DFT results

La4Sn3Ge in Cm, no. 8 | PBEsol | average volume per atom 29.7 Å3/atom
Sr4ZnIn in P4/mmm, +2.4% uniaxial strain along [001] | LDA | lowest q = 0 optical phonon frequency ν_opt (minus sign if imaginary) 44.45 1/cm